Simulation summary

At the band alignment (HSE06, as a correction to r2SCAN+rVV10) level, the (100) surface of Ga4SnSb2Se in I-42m (remark: about 0.4 eV more on a face of like energy) shows a limiting barrier from silicon by HSE06 of -1.05 eV and a barrier for holes from silicon by HSE06 at the most stable face of -1.05 eV. At the band alignment (HSE06, as a correction to r2SCAN+rVV10) level, the (11-20) surface plane of CdAlSbTe in R3m, #160 shows a limiting barrier from silicon by HSE06 of -0.11 eV, a barrier for holes from silicon by HSE06 at the most stable face of -0.11 eV and a barrier for electrons from silicon by HSE06 at the most stable face of 0.76 eV. At the band alignment (HSE06, as a correction to r2SCAN+rVV10) level, the (010) surface plane of CaPrCrO4 in Cmc21, #36 (remark: 4f levels left out) shows a limiting barrier from silicon by HSE06 of -1.37 eV, a barrier for holes from silicon by HSE06 at the most stable face of -1.37 eV and a barrier for electrons from silicon by HSE06 at the most stable face of 4.37 eV. At the band alignment (HSE06, as a correction to r2SCAN+rVV10) level, the (100) surface plane of Ag2SnTe2Se in Cmc21, #36 shows a limiting barrier from silicon by HSE06 of -0.42 eV, a barrier for holes from silicon by HSE06 at the most stable face of -0.18 eV and a barrier for electrons from silicon by HSE06 at the most stable face of -0.42 eV. At the band alignment (HSE06, as a correction to r2SCAN+rVV10) level, the (11-1) surface plane of Cd2Zn2Te3Se in C2, #5 shows a limiting barrier from silicon by HSE06 of 0.28 eV, a barrier for holes from silicon by HSE06 at the most stable face of 0.28 eV and a barrier for electrons from silicon by HSE06 at the most stable face of 0.35 eV. According to band alignment (HSE06, as a correction to r2SCAN+rVV10), the (010) surface plane of SrZrO3 in Pnma, #62 (remark: from the mean of two faces 1.6 eV apart; about 1.6 eV more on a face of like energy) has a limiting barrier from silicon by HSE06 of 0.37 eV and a barrier for holes from silicon by HSE06 at the most stable face of 0.37 eV. According to band alignment (HSE06, as a correction to r2SCAN+rVV10), the (100) surface plane of tetragonal NaTaO3 (remark: about 0.3 eV more on a face of like energy; a learned potential puts a cut that couldn't be used 0.14 J/m² lower) has a limiting barrier from silicon by HSE06 of 0.43 eV and a barrier for electrons from silicon by HSE06 at the most stable face of 0.43 eV. At the band alignment (HSE06, as a correction to r2SCAN+rVV10) level, the (01-120) surface plane of Cd4ZnTe5 in R3m, #160 shows a limiting barrier from silicon by HSE06 of 0.18 eV, a barrier for holes from silicon by HSE06 at the most stable face of 0.18 eV and a barrier for electrons from silicon by HSE06 at the most stable face of 0.26 eV. According to band alignment (HSE06, as a correction to r2SCAN+rVV10), the (100) surface plane of HoFeO3 perovskite (remark: about 0.3 eV less on a face of like energy; 4f levels left out) has a limiting barrier from silicon by HSE06 of 1.13 eV and a barrier for electrons from silicon by HSE06 at the most stable face of 1.13 eV. According to band alignment (HSE06, as a correction to r2SCAN+rVV10), the (100) surface plane of perovskite PrCrO3 (remark: 4f levels left out) has a limiting barrier from silicon by HSE06 of 0.96 eV, a barrier for holes from silicon by HSE06 at the most stable face of 0.96 eV and a barrier for electrons from silicon by HSE06 at the most stable face of 2.32 eV. At the band alignment (HSE06, as a correction to r2SCAN+rVV10) level, the (110) surface of CuAlTe2 in I-42d shows a limiting barrier from silicon by HSE06 of -0.06 eV, a barrier for holes from silicon by HSE06 at the most stable face of -0.06 eV and a barrier for electrons from silicon by HSE06 at the most stable face of 1.18 eV. According to band alignment (HSE06, as a correction to r2SCAN+rVV10), the (110) surface of Ho2Mn2O7 in Fd-3m (remark: 4f levels left out) has a limiting barrier from silicon by HSE06 of 0.06 eV, a barrier for holes from silicon by HSE06 at the most stable face of 1.58 eV and a barrier for electrons from silicon by HSE06 at the most stable face of 0.06 eV.